Computed values

wurtzite AlN (P63mc), S on N's site next to Zr on Al's site, charge +1, spin 1/2, about Cs symmetry, nucleus: N with 3 Al at 1.85 to 1.87 Å and 1 Zr at 2.13 Å, 2.13 Å from the atom with the most spin by HSE06 → isotropic hyperfine parameter A_iso of ¹⁴N -0.86 MHz, dipolar hyperfine coupling T of ¹⁴N (A∥ = A_iso + 2T) 2.26 MHz, ¹⁴N nuclear quadrupole coupling constant -0.66 MHz, asymmetry of the EFG tensor 0.47, Voronoi spin population of the atom 0.054 electrons, p-projected spin magnetization within the atom's PAW sphere 0.016 electrons